Computed values

Ta3NbS8 in R-3m / r2SCAN+rVV10 / daylight through a 10 nm film 54 %
NbTeSe4 in C2/c, no. 15 / r2SCAN+rVV10 / daylight through a 10 nm film 33 %
SrRh in P6_3/mmc, no. 194 / r2SCAN / daylight through a 10 nm film 38 %
HfTeS in P3m1, no. 156 / r2SCAN+rVV10 / daylight through a 10 nm film 39 %
Mg2SnBi in P4/mmm / r2SCAN+rVV10 / daylight through a 10 nm film 33 %
EuInN in P4/nmm, no. 129 / r2SCAN / daylight through a 10 nm film 51 %
KAgF5 in C2/m, no. 12 / r2SCAN / daylight through a 10 nm film 80 %
SrBiAs in Cmcm, no. 63 / r2SCAN+rVV10 / daylight through a 10 nm film 50 %
platinum diselenide (PtSe2) in Cmcm, no. 63 / r2SCAN / daylight through a 10 nm film 20 %
BaPd3Sn2 in P6/mmm, no. 191 / r2SCAN / daylight through a 10 nm film 33 %
Sc2SnN in R-3m, no. 166 / r2SCAN / daylight through a 10 nm film 30 %
Mn2O2Se in I4/mmm, no. 139 / r2SCAN / daylight through a 10 nm film 58 %
LaSeS in I4/mmm, no. 139 / r2SCAN / daylight through a 10 nm film 70 %
CaAu2 in P6/mmm, no. 191 / r2SCAN / daylight through a 10 nm film 42 %
Mg2RhSi in P6_3/mmc, no. 194 / r2SCAN / daylight through a 10 nm film 27 %
LaBiS in P4/nmm, no. 129 / r2SCAN+rVV10 / daylight through a 10 nm film 45 %